Calculated properties

According to r²SCAN, Al2(SeO4)3 [R-3] has an average self-force constant of Al of 280 N/m, an average self-force constant of Se of 1001 N/m and an average self-force constant of O of 308 N/m.